Relaxed structures from a DFT study of B on C's site at the C core of the Lomer edge dislocation in SiC (F-43m)

They can include metastable forms and reference structures, such as a clean host or a free molecule. Learned potentials proposed many of the starting structures, and made any amorphous part.

The defect in the dipole's cell (BC279Si280, charge +1), relaxed in r2SCAN:
560
Lattice="15.3561 -15.482 -1.5404 15.3562 15.482 1.5401 0 0 12.3218" pbc="T T T"
Si 15.318 -13.821 -0.001
C 13.917 -12.652 -0.001
C 16.968 -12.725 0
Si 15.751 -9.395 0
Si 18.828 -9.444 0
Si 12.746 -9.307 0.002
Si 9.732 -9.192 0.002
C 20.432 -8.355 0
C 14.282 -8.259 0.001
C 17.315 -8.304 0
C 8.187 -8.191 0.001
C 11.275 -8.201 0.001
Si 6.648 -5.158 0.001
Si 9.726 -5.158 0
Si 12.735 -5.068 0
Si 15.731 -4.988 0
Si 18.817 -4.953 0
Si 21.964 -4.888 0
Si 25.126 -4.892 0
C 8.187 -4.176 0
C 5.177 -4.058 0
C 11.197 -4.057 0
C 14.164 -3.905 0
C 17.214 -3.86 0
C 20.336 -3.796 0
C 26.758 -3.808 0
C 23.545 -3.702 0
Si 7.037 -1.038 0
Si 9.335 -1.038 0
Si 4.178 -0.677 0
Si 12.193 -0.676 0
Si 1.13 -0.584 0
Si 15.239 -0.583 0
Si 18.325 -0.519 0
Si 28.743 -0.521 0
Si 21.47 -0.385 0
Si 25.574 -0.447 -0.001
C 15.063 -14.906 1.54
Si 14.079 -11.562 1.54
Si 17.125 -11.632 1.54
C 18.759 -10.562 1.54
C 15.665 -10.489 1.54
C 12.687 -10.363 1.543
Si 8.187 -7.176 1.542
Si 11.275 -7.179 1.542
Si 14.29 -7.191 1.542
Si 17.325 -7.193 1.541
Si 20.434 -7.208 1.541
Si 23.544 -7.214 1.541
C 6.639 -6.174 1.541
C 9.735 -6.174 1.541
C 12.78 -6.115 1.541
C 15.789 -6.08 1.541
C 18.866 -6.077 1.541
C 21.988 -6.04 1.541
Si 8.187 -3.172 1.54
Si 5.25 -3.015 1.541
Si 11.123 -3.014 1.54
Si 14.038 -2.82 1.541
Si 17.09 -2.761 1.541
Si 20.244 -2.677 1.542
Si 26.851 -2.698 1.548
Si 23.548 -2.555 1.54
C 6.771 -2.047 1.54
C 9.602 -2.048 1.54
C 3.929 -1.758 1.54
C 12.444 -1.757 1.54
C 15.462 -1.67 1.54
C 18.552 -1.613 1.54
C 28.532 -1.618 1.541
C 21.757 -1.487 1.539
Si 6.234 1.435 1.54
Si 10.139 1.435 1.541
Si 3.049 1.597 1.54
Si 13.324 1.597 1.541
Si 16.411 1.662 1.54
Si 19.427 1.757 1.539
Si 27.657 1.755 1.536
Si 22.249 2.116 1.528
Si 24.859 2.175 1.531
C 8.187 2.407 1.541
C 4.779 2.654 1.54
C 11.595 2.654 1.541
C 14.761 2.756 1.541
C 17.813 2.829 1.541
C 20.695 3.052 1.539
C 26.414 3.077 1.542
C 23.534 3.354 1.539
Si 6.622 5.942 1.541
Si 9.753 5.941 1.541
Si 12.903 6.036 1.541
Si 15.983 6.083 1.541
Si 18.989 6.168 1.541
Si 21.997 6.288 1.542
C 8.187 7.107 1.54
C 11.3 7.124 1.541
C 14.418 7.173 1.541
C 17.452 7.218 1.541
C 20.456 7.28 1.542
Si 18.995 10.412 1.541
Si 12.918 10.521 1.541
Si 16.002 10.491 1.541
C 14.518 11.618 1.54
C 17.566 11.576 1.541
C 25.342 -1.534 1.559
C 24.32 1.032 3.043
Si 15.315 -13.821 3.08
C 13.914 -12.653 3.08
C 16.966 -12.726 3.08
Si 15.749 -9.396 3.081
Si 18.828 -9.444 3.081
Si 12.744 -9.31 3.083
Si 9.731 -9.195 3.083
C 20.431 -8.356 3.081
C 14.28 -8.26 3.082
C 17.314 -8.305 3.081
C 8.187 -8.191 3.082
C 11.273 -8.203 3.082
Si 6.648 -5.157 3.081
Si 9.726 -5.157 3.081
Si 12.735 -5.067 3.081
Si 15.731 -4.987 3.081
Si 18.817 -4.952 3.082
Si 21.964 -4.887 3.081
Si 25.125 -4.891 3.082
C 8.187 -4.175 3.081
C 5.177 -4.057 3.081
C 11.197 -4.056 3.081
C 14.165 -3.904 3.081
C 17.215 -3.86 3.082
C 20.337 -3.795 3.082
C 26.757 -3.809 3.088
C 23.543 -3.7 3.082
Si 7.037 -1.038 3.081
Si 9.336 -1.038 3.081
Si 4.176 -0.677 3.081
Si 12.197 -0.676 3.081
Si 1.125 -0.583 3.08
Si 15.248 -0.583 3.08
Si 18.351 -0.517 3.08
Si 28.733 -0.519 3.078
Si 21.537 -0.376 3.072
Si 25.549 -0.387 3.066
C 5.895 0.377 3.081
C 10.478 0.377 3.081
C 2.796 0.515 3.081
C 13.577 0.515 3.08
C 16.666 0.576 3.08
C 19.765 0.672 3.079
C 27.317 0.672 3.076
C 22.753 1.047 3.064
Si 8.187 3.574 3.081
Si 4.907 3.759 3.081
Si 11.467 3.759 3.081
Si 14.607 3.848 3.081
Si 17.654 3.918 3.081
Si 20.602 4.109 3.08
Si 26.492 4.124 3.087
Si 23.54 4.315 3.084
C 6.596 4.781 3.081
C 9.778 4.78 3.081
C 12.972 4.918 3.081
C 16.067 4.99 3.081
C 19.051 5.11 3.081
C 22.007 5.279 3.083
C 25.077 5.278 3.081
Si 11.298 8.271 3.081
Si 14.409 8.283 3.082
Si 17.443 8.287 3.082
Si 20.456 8.301 3.082
C 9.744 9.44 3.082
C 12.868 9.399 3.082
C 15.943 9.398 3.081
C 18.951 9.366 3.082
Si 14.641 12.719 3.081
Si 17.691 12.661 3.081
C 16.267 13.811 3.081
C 15.063 -14.906 4.621
Si 14.076 -11.564 4.621
Si 17.123 -11.633 4.621
C 18.758 -10.562 4.621
C 15.663 -10.49 4.621
C 12.68 -10.372 4.621
Si 8.187 -7.175 4.621
Si 11.275 -7.178 4.621
Si 14.29 -7.19 4.621
Si 17.325 -7.193 4.621
Si 20.434 -7.208 4.621
Si 23.543 -7.214 4.621
C 6.639 -6.173 4.621
C 9.735 -6.173 4.621
C 12.78 -6.114 4.621
C 15.79 -6.08 4.621
C 18.867 -6.077 4.622
C 21.988 -6.039 4.621
Si 8.187 -3.172 4.621
Si 5.249 -3.014 4.621
Si 11.124 -3.014 4.621
Si 14.04 -2.819 4.621
Si 17.094 -2.758 4.621
Si 20.251 -2.671 4.62
Si 26.837 -2.676 4.62
Si 23.543 -2.546 4.62
C 6.77 -2.047 4.621
C 9.603 -2.047 4.621
C 3.928 -1.758 4.621
C 12.446 -1.757 4.621
C 15.465 -1.669 4.621
C 18.56 -1.611 4.621
C 28.526 -1.612 4.62
C 21.771 -1.479 4.619
C 25.316 -1.481 4.619
Si 6.233 1.435 4.621
Si 10.14 1.434 4.621
Si 3.047 1.597 4.621
Si 13.327 1.597 4.621
Si 16.417 1.661 4.621
Si 19.436 1.755 4.62
Si 27.653 1.755 4.618
Si 22.253 2.102 4.616
Si 24.84 2.112 4.613
C 8.186 2.407 4.621
C 4.777 2.654 4.621
C 11.596 2.653 4.621
C 14.765 2.755 4.621
C 17.818 2.827 4.62
C 20.702 3.048 4.618
C 26.391 3.052 4.617
C 23.545 3.329 4.615
Si 6.622 5.941 4.621
Si 9.753 5.941 4.621
Si 12.904 6.035 4.621
Si 15.984 6.083 4.622
Si 18.991 6.166 4.622
Si 21.998 6.286 4.624
C 8.187 7.107 4.621
C 11.3 7.124 4.622
C 14.419 7.173 4.622
C 17.454 7.217 4.622
C 20.458 7.279 4.623
Si 18.995 10.413 4.621
Si 12.918 10.521 4.625
Si 16.001 10.491 4.622
C 14.517 11.619 4.622
C 17.566 11.577 4.621
Si 15.315 -13.821 6.162
C 13.914 -12.653 6.162
C 16.966 -12.726 6.161
Si 15.749 -9.396 6.161
Si 18.828 -9.445 6.161
Si 12.744 -9.31 6.158
Si 9.731 -9.195 6.159
C 20.431 -8.356 6.161
C 14.28 -8.26 6.16
C 17.314 -8.305 6.161
C 8.187 -8.191 6.16
C 11.273 -8.203 6.16
Si 6.647 -5.157 6.161
Si 9.726 -5.156 6.161
Si 12.736 -5.067 6.161
Si 15.732 -4.986 6.161
Si 18.819 -4.95 6.161
Si 21.965 -4.885 6.161
Si 25.122 -4.887 6.161
C 8.187 -4.175 6.161
C 5.176 -4.057 6.161
C 11.197 -4.056 6.161
C 14.166 -3.904 6.161
C 17.216 -3.859 6.161
C 20.34 -3.791 6.161
C 26.748 -3.795 6.161
C 23.544 -3.695 6.161
Si 7.037 -1.038 6.161
Si 9.337 -1.038 6.161
Si 4.176 -0.677 6.161
Si 12.198 -0.676 6.161
Si 1.124 -0.583 6.161
Si 15.25 -0.583 6.161
Si 18.354 -0.517 6.161
Si 28.733 -0.518 6.161
Si 21.542 -0.373 6.161
Si 25.546 -0.376 6.161
C 5.895 0.377 6.161
C 10.479 0.377 6.161
C 2.796 0.515 6.161
C 13.578 0.514 6.161
C 16.667 0.576 6.161
C 19.767 0.672 6.161
C 27.32 0.673 6.161
C 24.339 1.049 6.161
C 22.744 1.055 6.161
Si 8.187 3.574 6.161
Si 4.906 3.759 6.161
Si 11.468 3.758 6.161
Si 14.608 3.848 6.161
Si 17.657 3.916 6.161
Si 20.607 4.105 6.161
Si 26.484 4.11 6.161
Si 23.545 4.299 6.161
C 6.595 4.78 6.161
C 9.779 4.779 6.161
C 12.973 4.918 6.161
C 16.069 4.989 6.161
C 19.054 5.107 6.161
C 22.013 5.271 6.161
C 25.076 5.272 6.161
Si 11.298 8.271 6.162
Si 14.408 8.283 6.163
Si 17.443 8.287 6.162
Si 20.455 8.302 6.161
C 9.743 9.44 6.162
C 12.867 9.399 6.164
C 15.943 9.398 6.162
C 18.951 9.367 6.161
Si 14.636 12.721 6.161
Si 17.689 12.662 6.161
C 16.264 13.812 6.161
C 15.063 -14.907 7.702
Si 14.079 -11.562 7.702
Si 17.125 -11.632 7.701
C 18.759 -10.562 7.701
C 15.665 -10.489 7.701
C 12.687 -10.364 7.698
Si 8.187 -7.176 7.7
Si 11.275 -7.179 7.7
Si 14.29 -7.191 7.7
Si 17.325 -7.193 7.701
Si 20.434 -7.208 7.701
Si 23.543 -7.214 7.701
C 6.639 -6.174 7.701
C 9.735 -6.174 7.701
C 12.78 -6.115 7.7
C 15.79 -6.08 7.7
C 18.867 -6.076 7.7
C 21.988 -6.039 7.7
Si 8.187 -3.172 7.701
Si 5.249 -3.014 7.702
Si 11.124 -3.014 7.701
Si 14.04 -2.819 7.701
Si 17.094 -2.759 7.701
Si 20.251 -2.671 7.702
Si 26.837 -2.676 7.702
Si 23.543 -2.546 7.702
C 6.77 -2.047 7.701
C 9.603 -2.047 7.702
C 3.928 -1.758 7.702
C 12.446 -1.757 7.701
C 15.465 -1.669 7.701
C 18.56 -1.611 7.702
C 28.527 -1.612 7.702
C 21.771 -1.479 7.703
C 25.317 -1.481 7.703
Si 6.233 1.434 7.701
Si 10.14 1.434 7.701
Si 3.047 1.597 7.702
Si 13.327 1.597 7.701
Si 16.417 1.661 7.702
Si 19.436 1.755 7.702
Si 27.653 1.755 7.703
Si 22.253 2.102 7.707
Si 24.84 2.112 7.709
C 8.186 2.407 7.701
C 4.777 2.654 7.701
C 11.596 2.653 7.701
C 14.765 2.755 7.702
C 17.818 2.827 7.702
C 20.702 3.048 7.704
C 26.391 3.052 7.705
C 23.545 3.328 7.707
Si 6.621 5.941 7.701
Si 9.753 5.94 7.701
Si 12.904 6.035 7.701
Si 15.984 6.082 7.701
Si 18.991 6.166 7.701
Si 21.998 6.286 7.698
C 8.187 7.106 7.701
C 11.3 7.123 7.701
C 14.42 7.172 7.701
C 17.454 7.217 7.701
C 20.457 7.279 7.7
Si 18.994 10.414 7.701
Si 12.913 10.527 7.701
Si 15.999 10.492 7.701
C 14.515 11.621 7.701
C 17.564 11.577 7.701
Si 15.318 -13.821 9.242
C 13.917 -12.652 9.242
C 16.968 -12.725 9.242
Si 15.751 -9.395 9.241
Si 18.828 -9.444 9.241
Si 12.746 -9.307 9.239
Si 9.733 -9.192 9.24
C 20.432 -8.355 9.241
C 14.282 -8.259 9.24
C 17.315 -8.304 9.241
C 8.187 -8.191 9.241
C 11.275 -8.201 9.24
Si 6.648 -5.158 9.241
Si 9.726 -5.158 9.241
Si 12.735 -5.068 9.241
Si 15.731 -4.988 9.241
Si 18.818 -4.952 9.24
Si 21.964 -4.887 9.24
Si 25.125 -4.891 9.24
C 8.187 -4.176 9.241
C 5.177 -4.058 9.241
C 11.197 -4.057 9.241
C 14.165 -3.905 9.241
C 17.214 -3.86 9.241
C 20.337 -3.795 9.24
C 26.757 -3.81 9.233
C 23.543 -3.7 9.24
Si 7.037 -1.038 9.242
Si 9.336 -1.038 9.242
Si 4.176 -0.677 9.242
Si 12.197 -0.676 9.242
Si 1.125 -0.584 9.242
Si 15.248 -0.583 9.242
Si 18.351 -0.517 9.243
Si 28.733 -0.519 9.244
Si 21.537 -0.376 9.25
C 5.895 0.377 9.242
C 10.478 0.377 9.242
C 2.796 0.515 9.242
C 13.577 0.515 9.242
C 16.666 0.576 9.242
C 19.765 0.672 9.244
C 27.317 0.671 9.246
Si 8.187 3.574 9.242
Si 4.907 3.759 9.242
Si 11.467 3.758 9.242
Si 14.607 3.848 9.241
Si 17.654 3.917 9.242
Si 20.602 4.109 9.242
Si 26.492 4.124 9.235
Si 23.54 4.315 9.238
C 6.595 4.78 9.242
C 9.778 4.78 9.242
C 12.972 4.918 9.241
C 16.067 4.99 9.241
C 19.051 5.11 9.241
C 22.007 5.279 9.239
C 25.077 5.278 9.24
Si 11.298 8.271 9.241
Si 14.408 8.283 9.24
Si 17.443 8.287 9.241
Si 20.455 8.301 9.24
C 9.743 9.44 9.24
C 12.867 9.399 9.239
C 15.943 9.398 9.241
C 18.951 9.366 9.241
Si 14.636 12.721 9.242
Si 17.69 12.661 9.242
C 16.264 13.812 9.242
Si 25.549 -0.387 9.256
C 22.753 1.047 9.258
C 24.32 1.032 9.279
C 15.071 -14.907 10.782
Si 14.081 -11.561 10.782
Si 17.126 -11.632 10.782
C 18.76 -10.562 10.782
C 15.667 -10.488 10.782
C 12.691 -10.359 10.782
Si 8.187 -7.176 10.782
Si 11.275 -7.179 10.782
Si 14.291 -7.191 10.782
Si 17.325 -7.193 10.781
Si 20.434 -7.208 10.781
Si 23.544 -7.214 10.781
C 6.639 -6.174 10.782
C 9.735 -6.174 10.782
C 12.78 -6.115 10.782
C 15.79 -6.08 10.781
C 18.867 -6.077 10.781
C 21.988 -6.04 10.781
Si 8.187 -3.172 10.782
Si 5.25 -3.015 10.782
Si 11.123 -3.014 10.782
Si 14.038 -2.82 10.781
Si 17.09 -2.761 10.781
Si 20.244 -2.677 10.78
Si 26.851 -2.699 10.774
Si 23.548 -2.555 10.782
C 6.771 -2.048 10.782
C 9.602 -2.048 10.782
C 3.929 -1.758 10.782
C 12.444 -1.757 10.782
C 15.462 -1.67 10.782
C 18.552 -1.613 10.782
C 28.532 -1.618 10.781
C 21.757 -1.487 10.784
C 25.342 -1.534 10.762
Si 6.234 1.435 10.782
Si 10.139 1.435 10.782
Si 3.049 1.597 10.782
Si 13.324 1.597 10.782
Si 16.411 1.662 10.782
Si 19.427 1.757 10.784
Si 27.657 1.755 10.786
Si 22.249 2.116 10.795
Si 24.858 2.176 10.79
C 8.186 2.407 10.782
C 4.779 2.654 10.782
C 11.595 2.654 10.782
C 14.761 2.756 10.782
C 17.813 2.829 10.782
C 20.695 3.052 10.783
C 26.414 3.076 10.78
C 23.534 3.354 10.782
Si 6.622 5.941 10.782
Si 9.753 5.941 10.782
Si 12.903 6.035 10.781
Si 15.983 6.083 10.781
Si 18.989 6.168 10.781
Si 21.996 6.288 10.78
C 8.187 7.107 10.781
C 11.3 7.124 10.781
C 14.418 7.173 10.781
C 17.452 7.218 10.781
C 20.456 7.28 10.781
Si 18.995 10.413 10.781
Si 12.918 10.52 10.778
Si 16.001 10.491 10.781
C 14.517 11.619 10.781
C 17.566 11.576 10.782
C 5.896 0.377 12.322
C 10.476 0.377 12.322
C 2.799 0.515 12.322
C 13.572 0.515 12.322
C 16.651 0.576 12.322
C 19.724 0.667 12.322
C 27.337 0.667 12.322
B 24.205 0.917 12.32
C 22.649 1.025 12.322
Si 8.187 3.574 12.322
Si 4.907 3.76 12.322
Si 11.467 3.759 12.322
Si 14.606 3.849 12.322
Si 17.653 3.919 12.322
Si 20.6 4.113 12.322
Si 26.497 4.132 12.322
Si 23.539 4.324 12.322
C 6.596 4.781 12.322
C 9.778 4.78 12.322
C 12.971 4.919 12.322
C 16.066 4.991 12.322
C 19.048 5.112 12.322
C 22.004 5.283 12.322
C 25.079 5.282 12.322
Si 11.298 8.271 12.322
Si 14.408 8.284 12.322
Si 17.443 8.287 12.322
Si 20.455 8.301 12.322
C 9.744 9.44 12.321
C 12.867 9.399 12.321
C 15.943 9.398 12.322
C 18.951 9.366 12.322
Si 14.641 12.719 12.322
Si 17.692 12.661 12.322
C 16.268 13.811 12.322
